First-principles data

Task: estimate the DFT (r2SCAN) result for ZrSrBaO4 in Cmcm, no. 63.
Answer: average distance between each Ba atom and its closest neighbour 2.537 Å